Simulation summary

compound	symmetry	theory	direct absorption onset at α = 1 μm⁻¹ [eV]	theoretical absorption threshold measured from the band-gap energy [eV]	direct absorption onset at α = 10 μm⁻¹ [eV]	α<sub>direct</sub> at λ = 589 nm [per μm]	ideal PCE at 0.5 μm absorber thickness (direct transitions only) [%]
CaMnGe<sub>2</sub>O<sub>7</sub>	C2	r²SCAN+U shifted to the HSE06 gap	2.97	0.27	3.63	0.00	4.7
CuSeO<sub>3</sub> (copper(II) selenite)	P2<sub>1</sub>/m	r²SCAN+rVV10 shifted to the HSE06 gap	3.82	0.51	3.88	0.00	0.4
kieserite-type MnSeO<sub>4</sub>·H<sub>2</sub>O	-	r²SCAN+U shifted to the HSE06 gap	4.52	0.67	5.11	0.00	0.0
C<sub>26</sub>H<sub>18</sub>Br<sub>2</sub>Cl<sub>2</sub>CuN<sub>4</sub>O<sub>6</sub>S<sub>2</sub>	P-1	r²SCAN+rVV10 shifted to the HSE06 gap	3.22	0.30	3.74	0.00	2.0
C16H12N8Zn	C2/c	r²SCAN+rVV10 shifted to the HSE06 gap	4.90	0.04	5.66	0.00	0.0
C9H14BrNO	Cc	r²SCAN+rVV10 shifted to the HSE06 gap	4.70	0.06	4.73	0.00	0.0
monoclinic potassium trifluorochromate(II)	-	r²SCAN+U shifted to the HSE06 gap	3.73	0.02	3.83	0.00	0.5
CaAgCl<sub>3</sub>	C2/m	r²SCAN+rVV10 shifted to the HSE06 gap	4.91	0.24	5.40	0.00	0.0
BiPO4	Pmn21	r²SCAN shifted to the HSE06 gap+SOC	3.82	0.11	4.06	0.00	0.2
C<sub>12</sub>H<sub>14</sub>CdN<sub>4</sub>O<sub>7</sub>S	Cc	r²SCAN+rVV10 shifted to the HSE06 gap	3.57	0.05	4.84	0.00	0.8
KBa<sub>2</sub>Ga<sub>2</sub>F<sub>11</sub>	I4/mmm	r²SCAN shifted to the HSE06 gap	8.89	0.17	9.45	0.00	0.0
RbTaSBr<sub>4</sub>	C2	r²SCAN+rVV10 shifted to the HSE06 gap	3.21	0.28	3.75	0.00	2.6
NaZnCrCl<sub>6</sub>	P-31c	r²SCAN+U shifted to the HSE06 gap	4.21	0.10	4.45	0.00	0.0
LiMg<sub>4</sub>Os<sub>2</sub>H<sub>13</sub>	P6<sub>3</sub>/mmc	r²SCAN shifted to the HSE06 gap	4.87	0.28	5.46	0.00	0.0
C<sub>4</sub>HCl<sub>2</sub>NO<sub>2</sub>	P2<sub>1</sub>/c	r²SCAN+rVV10 shifted to the HSE06 gap	3.36	0.11	3.44	0.00	2.0
C<sub>9</sub>H<sub>6</sub>O<sub>4</sub>Zn	P2<sub>1</sub>/c	r²SCAN+rVV10 shifted to the HSE06 gap	4.28	0.29	4.34	0.00	0.0
C<sub>8</sub>H<sub>8</sub>Ag<sub>2</sub>CoN<sub>6</sub>O<sub>11</sub>	P-1	r²SCAN+rVV10 shifted to the HSE06 gap	3.51	0.06	4.79	0.00	0.7
HgBF<sub>4</sub>	C2/m	r²SCAN+rVV10 shifted to the HSE06 gap	4.54	0.39	4.64	0.00	0.0
C16H14O4	P-1	r²SCAN+rVV10 shifted to the HSE06 gap	2.80	0.01	2.83	0.00	6.6
Ba<sub>2</sub>CoTeO<sub>6</sub>	C2/m	r²SCAN+U shifted to the HSE06 gap	4.10	0.73	4.69	0.00	0.2
CsCoAsCl<sub>6</sub>	C2	r²SCAN+U+rVV10 shifted to the HSE06 gap	3.73	0.00	4.76	0.00	0.4
C14H10CuO4	P21/c	r²SCAN+rVV10 shifted to the HSE06 gap	3.66	0.65	3.71	0.00	1.0
KCdGeBr<sub>5</sub>	C2/c	r²SCAN+rVV10 shifted to the HSE06 gap	3.14	0.18	3.32	0.00	2.9
LaY<sub>2</sub>ScS<sub>6</sub>	R3	r²SCAN+rVV10 shifted to the HSE06 gap	3.47	0.19	3.58	0.00	1.3